Crystal  Symmetry  System  Method  Remark  Result
HfMoS8Sn2  C2/m, #12  under biaxial strain of -0.75% in the (010) plane  HSE06 hybrid DFT  -  volume 22.9 Å³/atom
As4Se3SCl4  Cm  -  rSCAN  -  hole effective mass (harmonic mean over directions) 1.481 mₑ
La2ZnSi  Amm2  on the lattice of La2AlSi  r2SCAN meta-GGA  doubtful  intrinsic resistivity at 300 K 137.6 μΩ·cm
PdV  Pm-3m, #221  -  HSEsol  -  volume 14.9 Å³/atom
AsIn3PSb  P3m1, #156  -  DFT (PBEsol)  -  Hill shear modulus 24.45 GPa; Young's modulus E in the Hill approximation 63.54 GPa; single-crystal elastic constant C11 89.17 GPa; single-crystal elastic constant C12 36.56 GPa; single-crystal elastic constant C13 31.03 GPa; single-crystal elastic constant C33 99.39 GPa
F6LiNaSn2  R3, #146  -  HISS+SOC  doubtful  single-crystal elastic constant C13 8.19 GPa; single-crystal elastic constant C33 24.81 GPa; single-crystal elastic constant C44 5.45 GPa; Voigt-Reuss-Hill Poisson ratio ν_VRH 0.361; longitudinal sound speed in the polycrystalline material 2.631 km/s; vt (polycrystal) 1.227 km/s
Gd3OSc  Pm-3m, #221  +2.4% biaxial strain in (001), no Poisson relaxation  DFT (PBEsol)  not the ground state  computed VBM–CBM gap 0.00 eV
D022 Pt3Ta  I4/mmm, #139  -  DFT (PBEsol)  -  heat of formation -0.73 eV per atom